DFT results

Task: estimate the GGA-PBE result for Al2Mo3Ti3C4 in P3m1.
Answer: average DOS within approximately ±0.4 eV of the Fermi level 0.509 states/eV per atom

Task: estimate the GGA-PBE result for Al3TiLa2O9 in Cmmm (at a pressure of 3 GPa).
Answer: average DOS within approximately ±0.4 eV of the Fermi level 0.152 states/eV per atom, degree of spin polarisation around EF 99.94 % and highest spin moment of any atom 1.134 Bohr magnetons

Task: estimate the GGA-PBE result for Al9NbTa2 in C2/m.
Answer: average DOS within approximately ±0.4 eV of the Fermi level 0.175 states/eV per atom

Q: What does revTPSS give for Zn2CoO3 in Cmc21 (ferromagnetically ordered) (remark: doubtful)?
A: The average DOS within approximately ±0.4 eV of the Fermi level is 0.065 states/eV per atom and the degree of spin polarisation around EF is -59.13 %.

Q: What does r²SCAN+D3(BJ) give for ordered W0.25Mo0.75S0.25Te1.75 in Pm (strained +2.25% in shear between [010] and [001])?
A: The average DOS within approximately ±0.4 eV of the Fermi level is 0.282 states/eV per atom, the total energy per atom referenced to zero strain is 0.912 meV per atom and the τ_shear is 0.518 GPa.

Q: What does r²SCAN+D3(BJ) give for Sn2S2SeTe in P3m1 (-1.5% uniaxial strain along [0001], other dimensions held)?
A: The average DOS within approximately ±0.4 eV of the Fermi level is 0.216 states/eV per atom.

Q: What does GFN1-xTB (tight binding) give for ReMoW2S8 in P-6m2 (strained +3% in shear between [1-100] and [11-20])?
A: The average DOS within approximately ±0.4 eV of the Fermi level is 0.221 states/eV per atom, the total energy per atom referenced to zero strain is 2.198 meV per atom and the τ_shear is 1.398 GPa.

Task: estimate the r²SCAN result for YNi4B in P6/mmm.
Answer: average DOS within approximately ±0.4 eV of the Fermi level 0.527 states/eV per atom